{"formula": "ZnSiAs1.781P0.219", "sg": "I-42d", "case": "random alloy", "xc": "DFT-r2SCAN", "energy of formation [eV/atom]": -0.29}
{"formula": "Hf0.25Mn0.75CoGe", "sg": "Pnma", "case": "random mixed crystal", "xc": "DFT-r2SCAN", "energy of formation [eV/atom]": -0.30}
{"formula": "Mg0.9Cd0.1CN2", "sg": "R-3m", "case": "random mixed crystal", "xc": "DFT-r2SCAN", "energy of formation [eV/atom]": -0.68}
{"formula": "β-LaSc3(BO3)4", "sg": "R32", "xc": "DFT-r2SCAN", "energy of formation [eV/atom]": -3.30}
{"formula": "TlAlGeS3", "sg": "P2_1/m", "xc": "DFT-r2SCAN", "energy of formation [eV/atom]": -0.75}
{"formula": "Sr0.743Sn0.257Te", "sg": "Fm-3m", "case": "random mixed crystal", "xc": "r²SCAN+rVV10", "energy of formation [eV/atom]": -1.56}
{"formula": "Li2TaNbO6 (lithium tantalum niobium oxide)", "sg": "P4mm", "xc": "DFT-r2SCAN", "energy of formation [eV/atom]": -2.78}
{"formula": "Ta1.5Ti1.5AlC2", "sg": "P6_3/mmc", "case": "random mixed crystal", "xc": "DFT-r2SCAN", "energy of formation [eV/atom]": -0.80}
{"formula": "α-GaF3", "xc": "DFT-r2SCAN", "energy of formation [eV/atom]": -2.90, "measured": "formation enthalpy = -1163 kJ/mol (hexagonal)"}
{"formula": "Cr3CAs", "sg": "Cmcm", "xc": "DFT-r2SCAN", "energy of formation [eV/atom]": -0.11}
{"formula": "Sr2NiIr intermetallic", "sg": "R3m", "xc": "r²SCAN+rVV10", "energy of formation [eV/atom]": -0.17}
{"formula": "Cu2MgMn3O8", "sg": "P4332", "xc": "DFT-r2SCAN", "energy of formation [eV/atom]": -1.88}
{"formula": "HfSiS0.5Se0.5", "sg": "P4/nmm", "case": "random mixed crystal", "xc": "r²SCAN+rVV10", "energy of formation [eV/atom]": -1.21}
{"formula": "Ba4Se3 (barium selenide)", "sg": "R-3m", "xc": "r²SCAN+rVV10", "energy of formation [eV/atom]": -2.01}
{"formula": "Zn2Sn2As3P", "sg": "C2", "xc": "r²SCAN+rVV10", "energy of formation [eV/atom]": -0.25}
{"formula": "In2V2O7", "sg": "Cm", "xc": "r²SCAN+U", "energy of formation [eV/atom]": -2.20}